Calculated properties

1. ZnGa3 in P4/mmm: DFT (r2SCAN) bulk modulus B 63 GPa
2. LaYPtAg in F-43m: DFT (r2SCAN) bulk modulus B 82 GPa